First-principles data

| Compound | Symmetry | Case | Functional | Calculated photon energy of the first bright exciton (counted from G0W0's gap) [eV] |
|---|---|---|---|---|
| K₂Mg₂O₃ | #14 | - | the Bethe-Salpeter equation (on r2SCAN's bands, from G0W0's gap) | 5.17 |
| Li₂GeWO₆ | #146 | gap: G0W0 | the Bethe-Salpeter equation (on r2SCAN's bands, from G0W0's gap) | 4.07 |
| GeO2 | I4/mcm | gap: G0W0 | the Bethe-Salpeter equation (on r2SCAN's bands, from G0W0's gap) | 5.24 |
| Hf(SO₄)₂·4H₂O | #70 | - | the Bethe-Salpeter equation (on r2SCAN's bands, from G0W0's gap) | 6.97 |
| RbInSiO₄ | #33 | gap: G0W0 | the Bethe-Salpeter equation (on r2SCAN's bands, from G0W0's gap) | 5.62 |
| CsTaB₆O₁₂ | #148 | gap: G0W0 | the Bethe-Salpeter equation (on r2SCAN's bands, from G0W0's gap) | 5.85 |
| Rb₂ZnH₄ | #62 | - | the Bethe-Salpeter equation (on r2SCAN's bands, from G0W0's gap) | 5.86 |
| KBa4B3P6 | Im-3m | gap: G0W0 | the Bethe-Salpeter equation (on r2SCAN's bands, from G0W0's gap) | 2.55 |